Calculated properties

Crystal & Space group & Case & Method & Remark & Result \\
\hline
amorphous SiO2 with 4.1×10¹⁴ OH/cm² & - & reaction O-H* + Mo(NtBu)2(NMe2)2 → O-Mo(NtBu)2(NMe2)* + HNMe2 (Mo(NtBu)2(NMe2)2 = bis(tert-butylimido)bis(dimethylamido)molybdenum) at a full inhibitor layer of (dimethylamino)trimethylsilane (bound by SiMe3(NMe2) + H* → SiC3H9* + C2H7N; 2.8 per nm²), surface cell area 1.45 nm² & r²SCAN+rVV10 & one patch of a glass that a learned potential made; the slab has a lower form & H–N distance between the reacting atoms in the transition state 1.02 Å; Mo–O distance between the reacting atoms in the transition state 2.70 Å; O–H distance between the reacting atoms in the transition state 2.03 Å; Mo–N distance between the reacting atoms in the transition state 2.29 Å \\
RuAl2 & Fddd & - & optB88-vdW//rev-vdW-DF2 & - & formation energy per atom -0.70 eV/atom \\